6H-ZnSe, uniaxial [1-100] strain of +3% | PET-MAD-S 1.6 (machine-learned potential) | energy relative to the unstrained structure 4.869 meV atom⁻¹ | uniaxial stress (tension positive) 2.341 GPa